1. Mo4Pt3Ag (Cmm2, #35), neutral Ag vacancy defect, cell size N_atoms = 32: r²SCAN density of states N(E) averaged over approximately EF ± 0.4 eV 0.657 states/eV per atom
2. LiRuO3 (C2/m, #12): MS0 density of states N(E) averaged over approximately EF ± 0.4 eV 0.433 states/eV per atom
3. W7Mo5 (Cmmm, #65), substitutional vanadium impurity at the W site (site 2 of 3), substitution level 1/14: r2SCAN+D3(BJ) density of states N(E) averaged over approximately EF ± 0.4 eV 0.495 states/eV per atom
4. B20 PtAl (P213), Si substituting for Pt, 6.25% Si: HSE density of states N(E) averaged over approximately EF ± 0.4 eV 0.176 states/eV per atom
5. La4BiAs2Te (P-1): r²SCAN density of states N(E) averaged over approximately EF ± 0.4 eV 0.315 states/eV per atom
6. SrAg3Ga9 (P-1, #2), neutral Ga vacancy defect (10-fold site), cell size N_atoms = 26: PBEsol+D3(BJ) density of states N(E) averaged over approximately EF ± 0.4 eV 0.324 states/eV per atom
7. La4GePTe2 (P2/m, #10), neutral La vacancy defect (next to 1 Ge, 2 P and 3 Te), cell size N_atoms = 32: DFT-LDA density of states N(E) averaged over approximately EF ± 0.4 eV 0.264 states/eV per atom
8. MoReSn2S8 (P-6m2), Al substituting for Sn, 25% Al: r2SCAN+D3(BJ) density of states N(E) averaged over approximately EF ± 0.4 eV 0.306 states/eV per atom